DFT results

TPSS run on ordered Cd0.5Hg0.5O(11-20) (No. 166), d_slab = 3.5 Å finished: ionization energy = 5.70 eV
HSE06 run on CaGeO3 (C2/c), (001) surface, 8.0 Å film finished: calculated band gap = 3.74 eV
PBEsol run on Zr2GaN (P63/mmc), Nb substituting for Zr, 1 in 16 (remark: doubtful) finished: substitution energy = 0.88 eV
PET-OMat-S (machine-learned potential) run on Ag2Pt3Cu3 (No. 166) finished: elastic Debye temperature = 266.9 K